DFT results

When KNaHOCl [Pm] is calculated with DFT-LDA (remark: doubtful: it includes the strain energy of another functional's geometry), the mixing enthalpy with respect to P21/m K₂HOCl and P21/m Na₂HOCl is 8.254 meV atom⁻¹.
We ran HSE06 hybrid DFT on K₃NaH₂O₂Cl₂ [Pm] (remark: doubtful: it includes the strain energy of another functional's geometry) and found that its mixing enthalpy with respect to P21/m K₂HOCl and P21/m Na₂HOCl is 10.63 meV atom⁻¹.